Computed values

When the (0 1 0) surface plane of MoN$_{4}$Ta$_{2}$W (#8) (7.6 Å slab) is calculated with BLYP, the E$_{vac}$ − E$_{F}$ is 3.38 eV.

When the (110) surface of HfZr2N3 (I4/mmm) (4.6 Å film) is calculated with LDA, the E$_{vac}$ − E$_{F}$ is 2.33 eV.

When the (0 0 1) surface plane of HfN$_{2}$Zr (#141) (9.1 Å slab) is calculated with r2SCAN, the E$_{vac}$ − E$_{F}$ is 1.97 eV.

We ran r2SCAN on the (1 1 1) surface plane of Mg$_{3}$Sc (#221) (7.8 Å slab) and found that its E$_{vac}$ − E$_{F}$ is 3.74 eV.

We ran PBEsol on the (1 1 0) surface plane of NiSiV (#216) (9.6 Å slab) and found that its E$_{vac}$ − E$_{F}$ is 4.77 eV.

When the (1 1 0) surface plane of AgCoFe$_{2}$ (#47) (8.6 Å slab) is calculated with PBEsol, the E$_{vac}$ − E$_{F}$ is 4.76 eV.

When a thin (100)-oriented layer of CuTi (~8 Å thick, outermost Cu replaced by Co) is calculated with PBE, the E$_{vac}$ − E$_{F}$ is 3.75 eV.

We ran AM05 on the (1 1 1) surface plane of bcc Fe (7.2 Å slab) and found that its E$_{vac}$ − E$_{F}$ is 3.60 eV. Experiment gives it a work function of 4.81 eV (bcc, single crystal, (111) face, photoemission).

When the (1 1 0) surface plane of Al$_{2}$CoRh (#123) (6.2 Å slab) is calculated with PBE, the E$_{vac}$ − E$_{F}$ is 4.79 eV.

We ran optB88-vdW on the (1 0 0) surface plane of CNTi$_{2}$ (#59) (4.5 Å slab) and found that its E$_{vac}$ − E$_{F}$ is 3.98 eV.

We ran LDA on the (11$\bar{2}$0) surface plane of CuRh (#187) (8.0 Å slab) and found that its E$_{vac}$ − E$_{F}$ is 4.84 eV.

When the (1 1 0) surface plane of C$_{2}$TaV (#123) (4.4 Å slab) is calculated with PBE, the E$_{vac}$ − E$_{F}$ is 3.57 eV.

We ran PBEsol on the (1 0 0) surface plane of CoGe$_{2}$RuV$_{2}$ (#31) (9.4 Å slab) and found that its E$_{vac}$ − E$_{F}$ is 4.69 eV.

When the (1 0 0) surface plane of FeLiP (#129) (9.1 Å slab) is calculated with PBEsol (remark: doubtful), the E$_{vac}$ − E$_{F}$ is 4.31 eV.

We ran PBE+D3(BJ) on a sheet of NbS2 (P63/mmc) (3 layers) and found that its E$_{vac}$ − E$_{F}$ is 6.13 eV.

We ran PBEsol on the (1 1 0) surface plane of AlRu$_{2}$Ta (#123) (8.8 Å slab) and found that its E$_{vac}$ − E$_{F}$ is 4.92 eV.